Calculated properties

Compound, Case, Method, Remark, ¹⁴N isotropic hyperfine coupling constant [MHz], Dipolar hyperfine coupling T of ¹⁴N (A∥ = A_iso + 2T) [MHz], ¹⁴N NQCC [MHz], Quadrupole asymmetry parameter, Atomic spin population (Voronoi partitioning) [electrons], Atomic s spin population ρ_s (PAW sphere) [electrons]
β-silicon nitride, "point defect Fe_{Si}, charge +1, spin 5/2, about Cs symmetry, nucleus: N with 2 Si at 1.76 Å and 1 Fe at 2.00 Å, 2.0 Å from the atom with the most spin", HSE, a state with opposed spins is lower; not HSE06's ground state, 11.5, 6.24, 3.69, 0.38, 0.823, 0.029